1. Ta2NiAl3 [P6_3/mmc], at 5 GPa: r2SCAN+rVV10 calculated energy band gap 0.0 eV
2. Y4RuCo [I422]: HSE03 mean atomic volume 24 Å³ per atom